Simulation summary

HSE06 ΔSCF on r²SCAN geometries run on amorphous-phase InGaZnO₄, Ga atom (with a share of the trapped electrons; neighbours O at 1.86, 1.95 and 1.96 Å; nearest metal Zn at 2.80 Å; 3.11 Å from the defect) at an O vacancy holding one H (charge -1; as H on metal; the missing O was bonded to 2 Ga and 1 Zn; nearest metals Ga at 1.9 Å, Zn at 2.5 Å, Ga at 2.9 Å, Ga at 3.1 Å and In at 3.6 Å) (remark: not checked against measurements; a learned potential made the glass; metals trap two of the electrons, and in HSE06 such forms are almost never as stable as charge +1; includes a lasting rearrangement of the glass; without the cell's charged background, about 0.2 eV higher per unit of positive charge) finished: Ga 2p BE shift vs. mean Ga BE of the defect-free film = -0.48 eV